* orthorhombic KCrVOS2 (space group Imma, orthorhombic): r²SCAN calculated band gap 0.13 eV
* (310)-oriented orthorhombic Y5ThCo3C6 surface (space group Imm2, orthorhombic): r²SCAN workfunction 3.46 eV